| Crystal | Space group | Functional | Result |
|---|---|---|---|
| triclinic Mo2NCl7 | No. 2 | r2SCAN+U+rVV10 | distance to the convex hull 229 meV per atom; volumetric mass density 2.93 g/cm3 |
| monoclinic RbRaNbS4 | No. 11 | r2SCAN+rVV10 | distance to the convex hull 0.0 meV per atom; cohesive energy (E_coh) 4.73 eV/atom; volumetric mass density 4.02 g/cm3; E_form (SOC) -1.649 eV/atom |